First-principles data

Compound  Space group  System  Theory  Remark  Result
Zr₂₃S₃₂  P1  -  DFT (r2SCAN)  -  intermediate-to-maximum principal plasma frequency ratio 0.98; solar-weighted absorptance of a planar surface 52 %; T_vis (daylight, 10 nm thick film) 54 %; localized surface plasmon resonance quality factor −ε_1/ε_2 at 633 nm 0.33; R(633 nm) 48 %; reflectance contrast between polarisations at 633 nm 22 points
PaPt2Al  P63/mmc  -  DFT (r2SCAN)  -  resistivity × mean free path (ρλ) 15.4 10⁻¹⁶ Ω m²; best-axis resistivity scaling figure of merit ρ_0 × λ 12.9 10⁻¹⁶ Ω m²; (ρλ)_max (worst axis) 17.1 10⁻¹⁶ Ω m²; current spin polarisation (positive for majority spin) 0.00 %
AgCdInS₃  Cm  -  PBEsol, with HSE06's band energies  -  τ_m (holes) 13 fs; mobility of holes along the most favourable axis, computed using full matrix elements 72 cm² V⁻¹ s⁻¹; magnitude of the thermoelectric power α for hole doping of 10¹⁸ cm⁻³ within that model 550 μV/K; valence-band DOS mass m*_DOS based on HSE06 band energies 2.59 m_e; weighted hole mobility μ(m*_DOS/m_e)^(3/2) 120 cm² V⁻¹ s⁻¹
ordered In₀.₈₇₅Al₀.₁₂₅P  F4̄3m  -  at 0 K, r2SCAN+rVV10  -  maximum r_ij^S 2.34 pm/V; clamped Pockels figure of merit n³r maximised over direction 65.2 pm/V; maximum clamped n³r/ε (ε along the applied field) 5.43 pm/V
LiInGe₂O₆  C2/c  -  DFT (r2SCAN)  -  bulk modulus 93 GPa
NaSrAs  P-62m  -  strained cells' stresses (r2SCAN+rVV10)  -  P-wave modulus M as provided to AMSET 79 GPa
MgAu2GeSe4  I-4  -  r2SCAN+rVV10  -  crystal density 6.69 g/cm³; E_hull (compound itself excluded from the hull) 151 meV atom⁻¹; cohesive energy per atom 3.40 eV atom⁻¹
stannite-type CuZn₂GaS₄  -  -  DD-RSH-CAM with spin-orbit coupling  -  calculated electronic band gap 3.4 eV
TaMn  Pm3̄m  (211) surface, spin polarization neglected  DFT (r2SCAN)  -  work function φ 3.8 eV
Sc₂GeTe₄  C2/m  (100) surface  DFT (r2SCAN)  may be polar  surface energy σ 0.5 J/m2
hcp Sc  P6₃/mmc  -  Meep, on r2SCAN+rVV10  -  polarization extinction ratio (PER) of the wire grid at 365 nm 18.1 dB; 365 nm transmittance as a wire-grid polarizer 62 %
NdNiGe₂  Cmcm  -  r2SCAN, from the optical spectrum  -  free-carrier plasma frequency ω_p 4.48 eV
BaYCuS₃  Cmcm  -  r2SCANh, of the electrons alone, at long wavelengths  -  refractive index anisotropy (Δn) 0.142; refractive index n 2.382
Ca₂BiScO₆  P2₁/c  (010) surface  DFT (r2SCAN)  -  surface energy σ 1.3 J/m2
LaHo₃S₆  P2₁/m  -  DFT (r2SCAN)  -  bulk modulus 78 GPa
La₂ZnPdO₆  P2₁/c  (111) surface  DFT (r2SCAN)  -  surface energy σ 1.3 J/m2
V6Mo5Ir  Immm  (101) surface  DFT (r2SCAN)  -  work function φ 4.1 eV
Y₂N  R3̄m  -  vdW-DF-cx  -  atomic volume 20 Å^3/atom
PuPd8  I4/mmm  -  DFT (r2SCAN)  the magnetic order is undecided  magnetic moment 0.0 Bohr magnetons per atom
chalcopyrite CdSnP₂  I4̄2d  temperature: 900, bands: hse06, doping: 19  Boltzmann transport at a constant relaxation time (r2SCAN's bands fitted to HSE06's, with spin-orbit coupling)  -  p-type Seebeck coefficient S (10¹⁹ cm⁻³, 900 K, CRTA) 472 μV/K; hole inertial (conductivity) effective mass at 900 K for p = 10¹⁹ cm⁻³ 0.55 m_e; p-type complexity factor N_v*K* at 900 K and p = 10¹⁹ cm⁻³ 3.7; maximum p-type power factor at 900 K (τ = 10 fs) 67.4 μW/(cm K²); peak thermoelectric power factor (PF) for holes along the most favourable axis at 900 K with a constant relaxation time of 10 fs 67.7 μW/(cm K²); thermoelectric power factor (PF) anisotropy ratio, best/worst axis, with hole doping optimised for the best axis (T = 900 K) 1.0
Rh₄Pd₅  I4/mmm  -  OFR2  -  ΔH_f 0.1 eV atom⁻¹
KGaTe₂  I4̄2d  -  HSE06+D3, of the electrons alone, at long wavelengths  -  refractive index anisotropy (Δn) 0.122; refractive index n 2.470
Ta2As4O11  P-1  -  DFT (r2SCAN)  -  magnetic moment 0.0 Bohr magnetons per atom
Rh13Pt3  Amm2  -  DFT (r2SCAN)  -  ΔH_f 0.0 eV atom⁻¹